1. coesite (silicon dioxide) in C2/c, No. 15: DFT-PBEsol min. NN distance for Si 1.607 Å